Calculated properties

a-In-Ga-O (cation ratio In:Ga = 1:1), O atom (bonded to 2 In and 1 Ga at 1.86 to 2.11 Å), non-defective cell, melt-quench realization 8; r2SCAN with semicore states (remark: such values missed their lab check; a learned potential made the glass); nuclear quadrupole coupling constant C_Q of ¹⁷O 4.81 MHz
a-InGaZnO (In:Ga:Zn = 3:1:1), O atom (bonded to 4 In; 3.40 Å from the defect) at interstitial H (charge -1; as a hydroxyl; nearest metals Ga at 2.5 Å, In at 2.6 Å, In at 2.7 Å, Zn at 2.8 Å and In at 2.8 Å); LAK on r2SCAN geometries (remark: such values missed their lab check; a learned potential made the glass; it may ionize in a larger cell; metals trap two of the electrons, and in HSE06 such forms are almost never as stable as charge +1); nuclear quadrupole coupling constant C_Q of ¹⁷O -2.30 MHz
amorphous In-Zn oxide (In:Zn = 5:1), O atom (bonded to 3 In; 3.92 Å from the defect) at interstitial H (charge -1; as H on metal; nearest metals In at 1.8 Å, In at 2.2 Å, In at 2.8 Å, In at 3.0 Å and In at 3.3 Å); HSE06 on r2SCAN geometries (remark: such values missed their lab check; a learned potential made the glass; the structure isn't a minimum in HSE06; usually not the lowest form at this charge); nuclear quadrupole coupling constant C_Q of ¹⁷O 3.00 MHz
amorphous In-Ga oxide (In:Ga = 2:1), O atom (bonded to 3 In and 1 Ga; 2.76 Å from the defect) at an O vacancy holding two H (charge +2; as one H on metal and a hydroxyl; the missing O was bonded to 1 In and 2 Ga; nearest metals Ga at 2.0 Å, Ga at 2.1 Å, In at 2.4 Å, In at 3.0 Å and Ga at 3.7 Å); r²SCAN (remark: such values missed their lab check; a learned potential made the glass); nuclear quadrupole coupling constant C_Q of ¹⁷O -2.89 MHz; quadrupole asymmetry parameter η 0.51
a-Ga-Zn-O (cation ratio Ga:Zn = 5:1), O atom (bonded to 2 Ga and 1 Zn; 2.88 Å from the defect) at an O vacancy with one H 2.2 Å away (charge -1; as H on metal; the missing O was bonded to 2 Ga and 1 Zn; the metals nearest to the vacant site are Ga at 1.6 Å, Ga at 1.7 Å, Zn at 2.4 Å, Ga at 3.0 Å and Ga at 3.1 Å); r²SCAN (remark: such values missed their lab check; a learned potential made the glass; metals trap two of the electrons); nuclear quadrupole coupling constant C_Q of ¹⁷O 5.89 MHz; quadrupole asymmetry parameter η 0.20
a-In-Zn-O (cation ratio In:Zn = 1:1), O atom (bonded to 2 In and 1 Zn; 3.46 Å from the defect) at an O vacancy (charge +2; the missing O was bonded to 1 In and 3 Zn; nearest metals In at 1.9 Å, Zn at 2.2 Å, Zn at 2.6 Å, Zn at 3.0 Å and Zn at 3.3 Å); r²SCAN (remark: such values missed their lab check; a learned potential made the glass; includes a lasting rearrangement of the glass); nuclear quadrupole coupling constant C_Q of ¹⁷O 4.87 MHz; quadrupole asymmetry parameter η 0.01
a-InGaZnO (In:Ga:Zn = 1:4:1), O atom (bonded to 2 Ga and 1 Zn at 1.82 to 2.02 Å), non-defective cell, melt-quench realization 7; LAK on r2SCAN geometries (remark: such values missed their lab check; a learned potential made the glass); nuclear quadrupole coupling constant C_Q of ¹⁷O 5.85 MHz
a-InGaZnO (In:Ga:Zn = 5:1:3), O atom (bonded to 2 In and 2 Zn at 1.97 to 2.19 Å), non-defective cell, melt-quench realization 5; r2SCAN with semicore states (remark: such values missed their lab check; a learned potential made the glass); nuclear quadrupole coupling constant C_Q of ¹⁷O 2.82 MHz
amorphous In-Ga-Zn oxide (In:Ga:Zn = 2:3:1), O atom (bonded to 3 Ga; 2.76 Å from the defect) at interstitial H (charge +1; as a hydroxyl; nearest metals Ga at 2.4 Å, Ga at 2.6 Å, In at 2.7 Å, Ga at 2.8 Å and Ga at 3.0 Å); r²SCAN (remark: such values missed their lab check; a learned potential made the glass); nuclear quadrupole coupling constant C_Q of ¹⁷O 4.82 MHz; quadrupole asymmetry parameter η 0.56
a-InGaZnO (In:Ga:Zn = 1:1:2), O atom (bonded to 2 In and 1 Zn; 3.84 Å from the defect) at an O vacancy (charge +2; the missing O was bonded to 2 In and 2 Zn; nearest metals Zn at 2.3 Å, In at 2.3 Å, In at 2.3 Å, Zn at 2.8 Å and Zn at 3.2 Å); HSE06 on r2SCAN geometries (remark: such values missed their lab check; a learned potential made the glass); nuclear quadrupole coupling constant C_Q of ¹⁷O 5.91 MHz
a-In-Zn-O (cation ratio In:Zn = 1:5), O atom (bonded to 1 In and 2 Zn; 2.75 Å from the defect) at an O vacancy holding one H (charge +1; as H on metal; the missing O was bonded to 2 In and 2 Zn; nearest metals Zn at 2.0 Å, In at 2.2 Å, Zn at 2.3 Å, In at 2.4 Å and In at 2.8 Å); r²SCAN (remark: such values missed their lab check; a learned potential made the glass); nuclear quadrupole coupling constant C_Q of ¹⁷O 3.83 MHz; quadrupole asymmetry parameter η 0.80
amorphous In2O3, O atom (of a hydroxyl; neighbours In at 2.15 Å (which has 6 O), In at 2.20 Å (6 O), In at 2.29 Å (6 O); H at 0.978 Å; 0.98 Å from the defect) at interstitial H (charge -1; as a hydroxyl; nearest metals In at 2.6 Å, In at 2.7 Å, In at 2.7 Å, In at 2.7 Å and In at 2.9 Å); HSE06 on r2SCAN geometries (remark: such values missed their lab check; a learned potential made the glass; it may ionize in a larger cell; metals trap two of the electrons, and in HSE06 such forms are almost never as stable as charge +1); nuclear quadrupole coupling constant C_Q of ¹⁷O -6.29 MHz; quadrupole asymmetry parameter η 0.20
a-InGaZnO (In:Ga:Zn = 4:1:1), O atom (bonded to 2 In, 1 Ga and 1 Zn; 3.12 Å from the defect) at an O vacancy (charge +2; the missing O was bonded to 3 In and 1 Ga; nearest metals Ga at 2.3 Å, In at 2.6 Å, In at 2.6 Å, In at 2.6 Å and Zn at 2.7 Å); LAK on r2SCAN geometries (remark: such values missed their lab check; a learned potential made the glass); nuclear quadrupole coupling constant C_Q of ¹⁷O -2.24 MHz
amorphous Ga2O3 (a-Ga2O3), O atom (bonded to 3 Ga; 3.13 Å from the defect) at interstitial H (charge +1; as a hydroxyl; nearest metals Ga at 2.4 Å, Ga at 2.4 Å, Ga at 2.8 Å, Ga at 3.0 Å and Ga at 3.3 Å); r²SCAN (remark: such values missed their lab check; a learned potential made the glass); nuclear quadrupole coupling constant C_Q of ¹⁷O 5.74 MHz; quadrupole asymmetry parameter η 0.41
a-InGaZnO (In:Ga:Zn = 4:2:3), O atom (bonded to 2 In, 1 Ga and 1 Zn; 3.08 Å from the defect) at an O vacancy (charge 0; the missing O was bonded to 1 In, 1 Ga and 2 Zn; nearest metals Ga at 1.5 Å, Zn at 1.7 Å, Zn at 2.1 Å, In at 2.4 Å and Zn at 3.4 Å); LAK on r2SCAN geometries (remark: such values missed their lab check; a learned potential made the glass; the sign means little, as η is near 1); nuclear quadrupole coupling constant C_Q of ¹⁷O 2.16 MHz
amorphous In-Ga-Zn oxide (In:Ga:Zn = 1:3:6), O atom (bonded to 1 Ga and 3 Zn; 3.83 Å from the defect) at interstitial H (charge +1; as a hydroxyl; nearest metals Zn at 2.3 Å, Zn at 2.4 Å, Zn at 2.5 Å, Ga at 2.8 Å and Zn at 2.8 Å); r²SCAN (remark: such values missed their lab check; a learned potential made the glass); nuclear quadrupole coupling constant C_Q of ¹⁷O -2.96 MHz; quadrupole asymmetry parameter η 0.18
a-InGaZnO (In:Ga:Zn = 3:2:1), O atom (bonded to 3 In and 1 Ga; 3.25 Å from the defect) at an O vacancy with one H 6.8 Å away (charge +1; as H on metal; the missing O was bonded to 2 In, 1 Ga and 1 Zn; the metals nearest to the vacant site are Zn at 1.9 Å, In at 1.9 Å, Ga at 2.3 Å, In at 2.5 Å and In at 3.4 Å); r²SCAN (remark: such values missed their lab check; a learned potential made the glass; includes a lasting rearrangement of the glass); nuclear quadrupole coupling constant C_Q of ¹⁷O 1.96 MHz; quadrupole asymmetry parameter η 0.70
amorphous InGaZnO4 of low density (4.75 g/cm³), O atom (bonded to 3 In and 1 Zn; 3.23 Å from the defect) at an O vacancy (charge +2; the missing O was bonded to 2 In and 1 Ga; nearest metals Ga at 2.1 Å, In at 2.3 Å, In at 3.2 Å, In at 3.2 Å and Zn at 4.0 Å); HSE06 on r2SCAN geometries (remark: such values missed their lab check; a learned potential made the glass; includes a lasting rearrangement of the glass); nuclear quadrupole coupling constant C_Q of ¹⁷O 2.93 MHz
a-InGaZnO (In:Ga:Zn = 1:2:1), O atom (neighbours Zn at 1.88 Å (which has 4 O), Zn at 1.96 Å (3 O), Ga at 1.98 Å (6 O), Zn at 2.09 Å (4 O); 2.62 Å from the defect) at interstitial H (charge -1; as H on metal; nearest metals Zn at 1.6 Å, Zn at 1.8 Å, Zn at 2.9 Å, In at 3.3 Å and Ga at 3.5 Å); HSE06 on r2SCAN geometries (remark: such values missed their lab check; a learned potential made the glass; usually not the lowest form at this charge; includes a lasting rearrangement of the glass); nuclear quadrupole coupling constant C_Q of ¹⁷O 2.54 MHz; quadrupole asymmetry parameter η 0.33
a-In-Ga-O (cation ratio In:Ga = 1:5), O atom (bonded to 3 Ga at 1.84 to 1.89 Å) (the higher in coupling of 2 such), non-defective cell, melt-quench realization 8; r2SCAN with semicore states (remark: such values missed their lab check; a learned potential made the glass); nuclear quadrupole coupling constant C_Q of ¹⁷O 4.78 MHz
a-In-Ga-O (cation ratio In:Ga = 1:2), O atom (bonded to 2 In and 2 Ga; 3.43 Å from the defect) at interstitial H (charge -1; as a hydroxyl; nearest metals Ga at 2.5 Å, Ga at 2.6 Å, In at 2.7 Å, In at 3.2 Å and Ga at 3.2 Å); LAK on r2SCAN geometries (remark: such values missed their lab check; a learned potential made the glass; metals trap two of the electrons, and in HSE06 such forms are almost never as stable as charge +1); nuclear quadrupole coupling constant C_Q of ¹⁷O -2.46 MHz
a-InGaZnO (In:Ga:Zn = 10:1:1), O atom (bonded to 4 In; 2.63 Å from the defect) at interstitial H (charge +1; as a hydroxyl; nearest metals In at 2.8 Å, In at 2.9 Å, In at 2.9 Å, In at 3.0 Å and In at 3.0 Å); HSE06 on r2SCAN geometries (remark: such values missed their lab check; a learned potential made the glass; includes a lasting rearrangement of the glass); nuclear quadrupole coupling constant C_Q of ¹⁷O 1.35 MHz
a-Ga-Zn-O (cation ratio Ga:Zn = 1:5), O atom (bonded to 4 Zn at 1.97 to 1.98 Å), non-defective cell, melt-quench realization 7; r2SCAN with semicore states (remark: such values missed their lab check; a learned potential made the glass); nuclear quadrupole coupling constant C_Q of ¹⁷O -1.77 MHz
a-Ga-Zn-O (cation ratio Ga:Zn = 1:2), O atom (bonded to 1 Ga and 3 Zn; 3.97 Å from the defect) at an O vacancy holding one H (charge +1; as H on metal; the missing O was bonded to 1 Ga and 3 Zn; nearest metals Ga at 1.7 Å, Zn at 2.2 Å, Zn at 2.3 Å, Zn at 2.6 Å and Zn at 3.4 Å); r²SCAN (remark: such values missed their lab check; a learned potential made the glass); nuclear quadrupole coupling constant C_Q of ¹⁷O 2.80 MHz; quadrupole asymmetry parameter η 0.68
amorphous Ga-Zn oxide (Ga:Zn = 1:1), O atom (bonded to 1 Ga and 2 Zn at 1.83 to 1.92 Å), defect-free, quenched sample 7; LAK on r2SCAN geometries (remark: such values missed their lab check; a learned potential made the glass); nuclear quadrupole coupling constant C_Q of ¹⁷O 4.80 MHz
a-In-Zn-O (cation ratio In:Zn = 2:1), O atom (bonded to 1 In and 3 Zn; 3.65 Å from the defect) at two interstitial H from a split H2 (charge 0; as one H on metal and a hydroxyl; the metals nearest to either H are Zn at 1.8 Å, In at 2.0 Å, Zn at 2.5 Å, In at 2.6 Å and In at 2.6 Å); r²SCAN (remark: such values missed their lab check; a learned potential made the glass); nuclear quadrupole coupling constant C_Q of ¹⁷O 2.10 MHz; quadrupole asymmetry parameter η 0.45
a-In-Ga-O (cation ratio In:Ga = 3:1), O atom (bonded to 4 In at 2.09 to 2.29 Å), non-defective cell, melt-quench realization 5; LAK on r2SCAN geometries (remark: such values missed their lab check; a learned potential made the glass); nuclear quadrupole coupling constant C_Q of ¹⁷O -1.42 MHz
a-InGaZnO (In:Ga:Zn = 1:3:2), O atom (bonded to 1 In, 1 Ga and 1 Zn; 2.73 Å from the defect) at an O vacancy with one H 2.1 Å away (charge -1; as H on metal; the missing O was bonded to 1 In, 1 Ga and 1 Zn; the metals nearest to the vacant site are Zn at 1.5 Å, Ga at 1.6 Å, In at 2.4 Å, Ga at 3.1 Å and Zn at 3.3 Å); LAK on r2SCAN geometries (remark: such values missed their lab check; a learned potential made the glass; the structure isn't a minimum in HSE06; metals trap two of the electrons, and in HSE06 such forms are almost never as stable as charge +1); nuclear quadrupole coupling constant C_Q of ¹⁷O 3.67 MHz
a-InGaZnO (In:Ga:Zn = 5:1:6), O atom (bonded to 2 In and 2 Zn; 3.59 Å from the defect) (the higher in coupling of 2 such) at interstitial H (charge -1; as a hydroxyl; nearest metals Zn at 2.3 Å, Zn at 2.4 Å, Zn at 2.5 Å, In at 2.5 Å and Zn at 2.8 Å); LAK on r2SCAN geometries (remark: such values missed their lab check; a learned potential made the glass; it may ionize in a larger cell; metals trap two of the electrons, and in HSE06 such forms are almost never as stable as charge +1); nuclear quadrupole coupling constant C_Q of ¹⁷O 2.56 MHz
a-InGaZnO (In:Ga:Zn = 2:1:3), O atom (bonded to 1 In and 3 Zn; 2.79 Å from the defect) at interstitial H (charge -1; as H on metal; nearest metals Zn at 1.7 Å, Zn at 1.7 Å, Zn at 2.6 Å, Zn at 2.7 Å and Zn at 3.0 Å); r²SCAN (remark: such values missed their lab check; a learned potential made the glass; usually not the lowest form at this charge; includes a lasting rearrangement of the glass); nuclear quadrupole coupling constant C_Q of ¹⁷O -1.75 MHz; quadrupole asymmetry parameter η 0.52
a-InGaZnO (In:Ga:Zn = 3:1:2), O atom (bonded to 2 In and 2 Ga; to 2 In and 1 Ga without the defect; 2.42 Å from the defect) at an O vacancy with one H 2.0 Å away (charge -1; as H on metal; the missing O was bonded to 3 In; the metals nearest to the vacant site are In at 1.7 Å, In at 1.7 Å, In at 2.2 Å, Ga at 3.6 Å and Ga at 3.6 Å); r²SCAN (remark: such values missed their lab check; a learned potential made the glass; metals trap two of the electrons, and in HSE06 such forms are almost never as stable as charge +1; the sign means little, as η is near 1); nuclear quadrupole coupling constant C_Q of ¹⁷O -2.15 MHz; quadrupole asymmetry parameter η 0.95
a-InGaZnO (In:Ga:Zn = 1:1:4), O atom (bonded to 4 Zn; 2.52 Å from the defect) at an O vacancy (charge 0; the missing O was bonded to 3 Zn; nearest metals Zn at 1.6 Å, Zn at 1.7 Å, Zn at 2.1 Å, Zn at 3.0 Å and Zn at 3.0 Å); LAK on r2SCAN geometries (remark: such values missed their lab check; a learned potential made the glass); nuclear quadrupole coupling constant C_Q of ¹⁷O 1.60 MHz